DFT results

When orthorhombic NbGe in Immm (-1.5% uniaxial strain along [100]) is calculated with DFT-r2SCAN, the density of states within about 0.2 eV of the Fermi energy is 0.271 states/eV per atom, the mean Fermi speed is 3.442 10⁵ m/s, the strain energy per atom is 2.056 meV/atom and the uniaxial stress (+ tensile, − compressive) is -2.259 GPa.
When tetragonal Al5AgCu4 in P4/mmm (-2.4% uniaxial strain along [110]) is calculated with DFT-HSE06, the density of states within about 0.2 eV of the Fermi energy is 0.248 states/eV per atom and the uniaxial stress (+ tensile, − compressive) is -2.768 GPa.